Computed values

crystal, symmetry, theory, result
CaSnN2, R-3m, PET-OMat-S (machine-learned potential), energy of formation 0.04 eV/atom
HfTaVC2, R3m, GGA-PBEsol, phonon-limited resistivity at 300 K 51.0 μΩ cm